Computed values

Sc4MgZnGa2 in P4/mmm / r²SCAN / formation energy: -0.48 eV/atom
W3MoO12 in I4mm, -2% biaxial strain in the (110) plane / PBEsol / V/N: 13.6 Å3/atom
PX-phase TiPbO3 / r²SCAN / electron effective mass m*: 1.10 m_0
BaSr3Pt4Te4 in C2/m, +1% uniaxial strain along [010], other dimensions held / HSE06 / elastic strain energy: 1.407 meV per atom / σ_uniaxial (tensile > 0): 1.575 GPa
Y2NiZn in P21/m / MACE-MPA-0 (machine-learned potential) / VRH shear modulus G: 19.40 GPa / isotropic Young's modulus in the Voigt–Reuss–Hill (VRH) scheme: 52.72 GPa / ν_VRH: 0.359 / longitudinal sound speed in the polycrystalline material: 3.908 km s⁻¹ / S-wave velocity of the polycrystalline material: 1.834 km s⁻¹ / elastic-constant Debye temperature TD: 220.2 K
GaPtMg in I4mm / HSE06 (remark: doubtful: it includes the strain energy of another functional's geometry) / formation energy: -0.73 eV/atom
Pt4Ba2GeSb3 in P-4m2 / MACE-MPA-0 (machine-learned potential) / formation energy: -0.80 eV/atom
InSc2CSn in P4/mmm / r²SCAN / 589 nm reflectivity: 52.18 % / optical constant n at 589 nm: 3.284 / Im(ñ) at 589 nm: 3.019 / optical constant n at 193 nm: 1.140 / Im(ñ) at 193 nm: 1.899
In2O3 in C2/m / MS2 / electron effective mass m*: 0.13 m_0; vs expt.: In2O3 (cubic, Ia-3): electron mass 0.3 m_e
BiMgRbCl6 in P312, at p = 4.5 GPa / PBEsol / V/N: 26.0 Å3/atom
CaLa2MnO6 in R-3 / r²SCAN / elastic tensor component C44: 47.30 GPa / largest local spin magnetic moment μ_spin: 2.638 Bohr magnetons / ν_VRH: 0.328 / longitudinal sound speed in the polycrystalline material: 5.955 km s⁻¹ / S-wave velocity of the polycrystalline material: 3.011 km s⁻¹ / elastic-constant Debye temperature TD: 427.3 K
CrPt5 in P4/mmm / WC / average DOS within approximately ±0.2 eV of the Fermi level: 1.349 states/eV per atom / spin polarization around the Fermi energy: 7.08 % / largest local spin magnetic moment μ_spin: 0.831 Bohr magnetons